Calculated properties

Within AM05, Y2LaNC2 (P-3m1) ((0001) biaxial strain, ε = -1%) is found to have a V/N of 16.4 Å³/atom.
MoAs (P4/nmm) (in the MoSi lattice) was studied in rSCAN, where its density of electronic states g(E) within roughly 0.2 eV on either side of the Fermi level equals 0.424 states/eV per atom and its average vF equals 6.346 10⁵ m/s.
Fr2PI5 (I4mm) was studied in PBE0, where its V/N equals 51.0 Å³/atom.
Ni2IrY3 (P4/mmm) was studied in PBEsol+DMFT, where its calculated E_gap equals 0.00 eV.
NbAlBa2O6 (Fm-3m) (-2.4% strain applied along the [111] axis) was studied in PBEsol, where its calculated E_gap equals 2.97 eV.
WV2TiN4 (P3m1) (in the TiTa2WN4 lattice) was studied in r2SCAN+SOC, where its density of electronic states g(E) within roughly 0.2 eV on either side of the Fermi level equals 0.294 states/eV per atom.
PtSnS4 (Imma) was studied in PBEsol, where its lowest Γ-point phonon frequency excluding acoustic modes (imaginary reported as negative) equals 70.36 cm⁻¹, its orientation-averaged phonon thermal conductivity at 300 K equals 14.41 W/mK and its directionally averaged lattice thermal conductivity at 300 K without isotope scattering equals 14.76 W/mK.
Within HSE06, GeSi3C6 (Cm) (P = 15 GPa) is found to have a density of electronic states g(E) within roughly 0.2 eV on either side of the Fermi level of 0.105 states/eV per atom.
Bi4P2Se3S (Cm) was studied in PBEsol, where its bulk modulus K equals 40 GPa.
Within r²SCAN, MgZnSe2 (R3m) (at 3 GPa) is found to have a V/N of 23.3 Å³/atom.
Sn2Al2Se3S (Fmm2) (-3% strain applied along the [010] axis) was studied in HSE06, where its density of electronic states g(E) within roughly 0.2 eV on either side of the Fermi level equals 0.218 states/eV per atom, its strain energy equals 1.893 meV atom⁻¹ and its uniaxial stress (+ tensile, − compressive) equals -0.907 GPa.
Al5PAs2Sb2 (Imm2) was studied in LDA, where its formation energy from the elements equals -0.36 eV atom⁻¹.